InAg2 in P-62m, #189, indium-site cadmium (CdIn) (site 1 of 2), 16.7% Cd; HSE03 (remark: doubtful: the k-mesh, or the interpolation on it, may be too coarse); electronic DOS in a window of about ±0.4 eV centered on the Fermi energy: 0.211 states/eV per atom
Al6Ni3Co2Ru in Pmm2, #25, neutral ruthenium on the cobalt site (RuCo) (next to 8 Al, 3 Co and 3 Ni), 24-atom cell; vdW-DF2; electronic DOS in a window of about ±0.4 eV centered on the Fermi energy: 0.386 states/eV per atom; degree of spin polarisation around E_F: 0.73 %
Al3Cu2Ir2Ru3 in P-1, #2; optB88-vdW; electronic DOS in a window of about ±0.4 eV centered on the Fermi energy: 0.896 states/eV per atom
Ga2AgRh2 in P4/mbm, #127, neutral rhodium on the silver site (RhAg), 30-atom cell; vdW-DF3-opt1; electronic DOS in a window of about ±0.4 eV centered on the Fermi energy: 0.447 states/eV per atom
Sc2CoAl3 in P63/mmc, Ni substituting for Co, 16.7% Ni; HSE; electronic DOS in a window of about ±0.4 eV centered on the Fermi energy: 0.423 states/eV per atom
Cu3Pt in Pm-3m, #221, platinum-site tungsten (WPt), 1 in 8; r²SCAN+rVV10 (remark: doubtful: the average over energy may be far from the value at the Fermi level itself, and can even change the other way); electronic DOS in a window of about ±0.4 eV centered on the Fermi energy: 0.466 states/eV per atom
NiPtPd4Ge3 in P1, #1, neutral vacant germanium site (VGe) (site 1 of 3), 27-atom cell; HSE; electronic DOS in a window of about ±0.4 eV centered on the Fermi energy: 0.286 states/eV per atom
Pt5Mg2P2 in P4/mmm, #123; DFT-LDA; electronic DOS in a window of about ±0.4 eV centered on the Fermi energy: 0.264 states/eV per atom